DFT results

## PbZr₃O₄F₆ (Fm3̄m, cubic), external pressure of 12 GPa
HSE06@PBE results
calculated band gap: 3.95 eV